Computed values

Formula & Symmetry & Method & Result & lab value \\
\hline
triclinic Tl(SO$_{4}$)(OH) & P1, no. 1 & r2SCAN & calculated least direct gap with spin-orbit coupling 2.06 eV & - \\
Li2PtH2 & Immm & r2SCAN & shear modulus 31.3 GPa; Young's modulus 77.9 GPa; Poisson ratio 0.24; density 7.12 g/cm³; hydrostatic bulk modulus 50.2 GPa; universal anisotropy index 1.0 & - \\
orthorhombic Y$_{7}$C$_{2}$Sb$_{3}$ & Cmmm, no. 65 & r2SCAN & volume 24.1 Å³ per atom & - \\
tetragonal Ti$_{2}$Ni$_{2}$Zn & P4/mbm, no. 127 & r2SCAN & elastic constant (C11) 227 GPa; elastic constant (C12) 131 GPa; elastic constant (C13) 118 GPa; elastic constant (C33) 219 GPa; elastic constant (C44) 61.9 GPa; elastic constant (C66) 84.7 GPa & - \\
monoclinic Cs$_{3}$Ce$_{2}$AcTe$_{6}$ & C2/m, no. 12 & r2SCAN+rVV10 shifted to the HSE06 gap & calculated onset above band gap 1.30 eV; onset of direct absorption at 10 per μm 3.98 eV; direct absorption at 589 nm 0.00 per μm; efficiency of an ideal solar cell 0.5 μm thick by direct absorption 2.4 % & - \\
cubic TiVWCr & F$\bar{4}$3m, no. 216 & r2SCAN & nearest neighbours (Ti–Cr) 2.65 Å; nearest neighbours (Ti–V) 2.65 Å; nearest neighbours (V–W) 2.65 Å & - \\
cubic Sr$_{2}$ZrRuO$_{6}$ & Fm$\bar{3}$m, no. 225 & HSE06 & calculated least direct gap 1.71 eV & - \\
tetragonal Ga(NO$_{2}$)(NO$_{3}$)$_{4}$ & I$\bar{4}$, no. 82 & r2SCAN+rVV10 shifted to the HSE06 gap & refractive index at 589 nm (across c) 1.70; refractive index at 589 nm (along c) 1.66 & - \\
tetragonal Fr$_{3}$MnBr$_{5}$ & I4/mcm, no. 140 & r2SCAN+U+rVV10 & site moments (Mn) 4.40 μB & - \\
monoclinic Na$_{4}$MgSi$_{2}$Te$_{6}$ & C2, no. 5 & r2SCAN+rVV10 & volume 29.0 Å³ per atom & - \\
monoclinic bismuth chromite & - & HSE06 & calculated band gap 2.92 eV & band gap 2.7 eV (approximate value) \\
tetragonal Zr$_{2}$Ir & I4/mcm, no. 140 & r2SCAN & interband ε2 (0.5 eV) 68; interband ε2 (0.75 eV) 71; interband ε2 (1 eV) 51; interband ε2 (1.25 eV) 32; interband ε2 (1.5 eV) 22; interband ε2 (2 eV) 22 & - \\
monoclinic LaPu$_{4}$S$_{5}$ & C2/m, no. 12 & r2SCAN & sizes of spin moments (with spin-orbit coupling, Pu) 4.76 μB & - \\
triclinic C$_{9}$H$_{7}$N$_{3}$OS & P$\bar{1}$, no. 2 & r2SCAN+rVV10 & mean Bader charge (C) 0.39 e; mean Bader charge (H) 0.20 e; mean Bader charge (O) -1.25 e; mean Bader charge (N) -1.32 e; mean Bader charge (S) 0.30 e & - \\
tetragonal CoIr$_{3}$Ga$_{4}$ & I4/mmm, no. 139 & r2SCAN & elastic constant (C11) 313 GPa; elastic constant (C12) 161 GPa; elastic constant (C13) 198 GPa; elastic constant (C33) 258 GPa; elastic constant (C44) 84.7 GPa; elastic constant (C66) 88.3 GPa & - \\
tetragonal Sc$_{2}$FePt & P4/mmm, no. 123 & r2SCAN & density 8.25 g/cm³ & - \\